First-principles data

We ran RPBE at r²SCAN's lattice on the complex formed by a Ga vacancy defect and a H interstitial in gallium phosphide (charge 0, C3v symmetry, local vibrational mode: the highest of 2, mainly a stretch of P-H) and found that its harmonic mode frequency ω (64-site supercell, Brillouin zone sampled at one point) is 2272 1/cm.